Calculated properties

Calculations on the etch step (*N)2(*NH)Hf(NH2) + HCl(g) → (*N)2(*NH)HfCl + NH3(g) (HCl replacing NH2; Hf in place of the reacting Si atom; the site also has a dative bond to *NH) on β-Si3N4(0001) with surface group densities of 6.0 nm⁻² for NH2 and 6.0 nm⁻² for NH (simulation cell of 1.50 nm²) with r2SCAN+rVV10 yield a final-state length of the newly formed Hf–Cl bond of 2.44 angstrom.